Calculated properties

compound & space group & functional & minimum optical phonon frequency ω$_{min}$ at the Γ point (imaginary modes negative) [cm^-1] \\
\hline
In3Ga2AlP6 & P-4m2 & GGA-PBEsol & 52.64 \\